First-principles data

* amorphous In-Ga-Zn oxide (In:Ga:Zn = 2:1:3), Zn atom (bonded to 4 O; 2.84 Å from the defect) at interstitial H (charge -1; as H on metal; nearest metals Zn at 1.7 Å, In at 1.8 Å, Zn at 2.7 Å, Zn at 2.8 Å and Zn at 3.0 Å): LAK on r2SCAN geometries (remark: such values missed their lab check; a learned potential made the glass; usually not the lowest form at this charge; includes a lasting rearrangement of the glass) C_Q (e²qQ/h) of ⁶⁷Zn 24.9 MHz
* amorphous oxide of In and Zn in the atomic ratio 2:1, Zn atom (bonded to 4 O; 2.59 Å from the defect) at interstitial H (charge -1; as a hydroxyl; nearest metals Zn at 2.5 Å, Zn at 2.6 Å, Zn at 2.6 Å, In at 2.7 Å and In at 2.8 Å): LAK on r2SCAN geometries (remark: such values missed their lab check; a learned potential made the glass; it may ionize in a larger cell; metals trap two of the electrons, and in HSE06 such forms are almost never as stable as charge +1) C_Q (e²qQ/h) of ⁶⁷Zn 35.2 MHz
* amorphous oxide of In and Zn in the atomic ratio 5:1, Zn atom (bonded to 5 O at 1.99 to 2.39 Å), defect-free, quenched sample 4: r²SCAN (remark: such values missed their lab check; a learned potential made the glass; the sign means little, as η is near 1) C_Q (e²qQ/h) of ⁶⁷Zn 16.6 MHz, EFG asymmetry parameter η 0.91
* amorphous oxide of In and Zn in the atomic ratio 1:5, Zn atom (neighbours O at 1.94, 1.97, 1.97 and 1.99 Å; nearest metal Zn at 2.76 Å; 2.33 Å from the defect) at interstitial H (charge +1; as a hydroxyl; nearest metals Zn at 2.3 Å, Zn at 2.3 Å, Zn at 2.6 Å, Zn at 2.6 Å and Zn at 2.7 Å): r²SCAN (remark: such values missed their lab check; a learned potential made the glass) C_Q (e²qQ/h) of ⁶⁷Zn 13.3 MHz, EFG asymmetry parameter η 0.63